HSE06 + spin-orbit coupling run on Ga-on-Si defect in atomic layer 2 (site 3, next to 4 Si atoms) of the Si/amorphous Ni0.50Si0.50 junction, sample 4 finished: segregation energy ΔE_seg vs. bulk = -0.385 eV, electron injection barrier shift = 0.264 eV
r²SCAN run on Σ3 (110) twist boundary in molybdenum with interstitial oxygen at position 1 finished: grain boundary segregation energy per defect = -1.61 eV, grain boundary energy per unit area = -0.521 J/m², GB expansion eGB = 0.312 angstrom, area-specific resistance (ASR) = 1.157 fΩ m²
r2SCAN (CP2K, on a learned potential's structure) run on (10-11) grain boundary in Ru with O at interstitial site 1, in a 2-fold supercell finished: area-specific resistance (ASR) = 0.5727 fΩ m²
CCSD(T) at the basis limit run on the insertion of GaH into H3Sn-NH2 finished: precursor complex binding energy = 52.83 kJ/mol, energy of the insertion transition state relative to the free reactants = -1.07 kJ/mol, net energy change from reactants to products = -170.67 kJ/mol
PET-MAD (a learned potential) run on O-covered Rh(111) prepared by dosing 30 L of O2 at 200 K finished: differential adsorption energy of atomic oxygen at the coverage reached = -1.16 eV, ⟨E_ads(O)⟩ = -2.27 eV
PET-MAD (a learned potential) run on Σ11(332) grain boundary in copper with oxygen occupying interstitial position 1 finished: grain boundary segregation energy per defect = -0.925 eV, grain boundary energy per unit area = 0.274 J/m², GB expansion eGB = 0.321 angstrom
r²SCAN run on Mo Σ9(114) GB (form II) finished: grain boundary energy per unit area = 2.40 J/m², GB expansion eGB = 0.0746 angstrom, area-specific resistance (ASR) = 0.9776 fΩ m²
PET-MAD (a learned potential) run on Se hopping along O-Si⁴⁺-O in amorphous SiO2, model B (around 110: Si-O-Si 144° and 135°) at -2.1% strain with charge -1 finished: formation energy referenced to the atom in crystalline Si and the host in the same charge state = 2.99 eV, activation barrier Ea for the diffusion jump = 0.652 eV
MP2 (Psi4) run on pathway for SiHF insertion into the H3Ge-NH2 bond finished: precursor complex binding energy = 97.99 kJ/mol, energy of the insertion transition state relative to the free reactants = -43.80 kJ/mol, net energy change from reactants to products = -285.46 kJ/mol
PET-MAD (a learned potential) run on Σ11(113) grain boundary in molybdenum with boron occupying interstitial position 1 finished: grain boundary segregation energy per defect = -3.04 eV, grain boundary energy per unit area = 0.295 J/m², GB expansion eGB = 0.312 angstrom
kinetic Monte Carlo on PET-MAD (a learned potential) run on oxygen on Ag(111), after 300 L of O2 at 600 K finished: atomic oxygen coverage Θ = 0.23 ML
PET-MAD (a learned potential) run on Si hopping along Si⁴⁺-O-Si⁴⁺ in amorphous SiO2, model G (across 21: Si-O-Si 130°) at +3.0% strain finished: energy difference for the hop (final minus initial) = -0.551 eV, activation barrier Ea for the diffusion jump = 1.19 eV